We ran SevenNet-l3i5 (machine-learned potential) on La2Fe2CoPtB4 (C222) and found that its formation energy from the elements is -0.45 eV per atom.

We ran GGA-PBEsol on Mg4Zr5 (I4/mmm) and found that its formation energy from the elements is 0.04 eV per atom.

When Bi3SbO2S4 (Cm) is calculated with r²SCAN, the formation energy from the elements is -0.70 eV per atom.

When NbMoS4 (Cm) is calculated with r²SCAN+rVV10 (remark: doubtful: it includes the strain energy of another functional's geometry), the formation energy from the elements is -1.14 eV per atom.

We ran PET-OMat-S (machine-learned potential) on HfTiSe2Te2 (Cm) (remark: doubtful: it includes the strain energy of another functional's geometry) and found that its formation energy from the elements is -0.98 eV per atom.

We ran HSE on SnGeZrF8 (Cm) (remark: doubtful: it includes the strain energy of another functional's geometry) and found that its formation energy from the elements is -2.97 eV per atom.

When HfTi2Si3 (C2) is calculated with SevenNet-0 (machine-learned potential), the formation energy from the elements is -0.81 eV per atom.

When Ti5GaSb2 (I4/mcm) is calculated with r²SCAN, the formation energy from the elements is -0.63 eV per atom.

We ran PET-MAD-S 1.6 (machine-learned potential) on Rb2CuAgZn2S4 (C2/m) and found that its formation energy from the elements is -0.94 eV per atom.

When In3Ga5P4As4 (Cm) is calculated with HSE, the formation energy from the elements is -0.40 eV per atom.

When SrAu8Ag3 (Cm) is calculated with HSE, the formation energy from the elements is -0.20 eV per atom.

When Mn11FePt4Pd2Ni2 (I4mm) is calculated with PET-OMat-S (machine-learned potential) (remark: doubtful: it relaxed to a cell whose proportions differ from the given one's by over 8%), the formation energy from the elements is -0.16 eV per atom.

We ran MS-B86bl on Pb4SnSSe4 (I4/m) (remark: doubtful: it includes the strain energy of another functional's geometry) and found that its formation energy from the elements is -0.43 eV per atom.

We ran r²SCAN+D3(BJ) on In4Ga2Te3Se3 (Cm) and found that its formation energy from the elements is -0.52 eV per atom.

When Mn3Au4 (I4/mmm) is calculated with r²SCAN (remark: not the ground state), the formation energy from the elements is -0.26 eV per atom.

When Na3Ba3AsSb2 (P-62m) is calculated with GGA-PBEsol, the formation energy from the elements is -0.86 eV per atom.

When Nb4Ru4C3N (I4mm) is calculated with PET-OMat-S (machine-learned potential), the formation energy from the elements is -0.32 eV per atom.

When YSc3O6 (Pmn2_1) is calculated with mBEEF (remark: doubtful: it includes the strain energy of another functional's geometry), the formation energy from the elements is -3.66 eV per atom.

We ran r²SCAN on Sc2PBi (R3m) and found that its formation energy from the elements is -1.16 eV per atom.

We ran rev-vdW-DF2 on NbSe2I2 (C2/m) and found that its formation energy from the elements is -0.74 eV per atom.

When SrScAgSSe2 (Cmcm) is calculated with r²SCAN, the formation energy from the elements is -1.66 eV per atom.

When SrCuGaSi2 (I-4m2) is calculated with r²SCAN, the formation energy from the elements is -0.34 eV per atom.

When Sr2AsCl (R-3m) is calculated with MACE-MPA-0 (machine-learned potential), the formation energy from the elements is -1.73 eV per atom.

When Pd3Au2AgSn6 (C2/m) is calculated with PET-OMat-S (machine-learned potential), the formation energy from the elements is -0.32 eV per atom.